{"formula": "GeSnC3", "sg": "R-3m", "xc": "r2SCAN+rVV10", "average volume per atom [Å³ per atom]": 12.5}
{"formula": "Au2SnBi2", "sg": "P2_1/m, no. 11", "xc": "DFT-r2SCAN", "average volume per atom [Å³ per atom]": 27.1}